{"compound": "AgBaYTe3", "space_group": "Cmcm", "method": "HSE06 hybrid DFT", "computed band gap [eV]": 1.4}
{"compound": "CuI", "space_group": "Pm", "method": "vdW-DF-cx", "magnetic moment [μB per atom]": 0.0}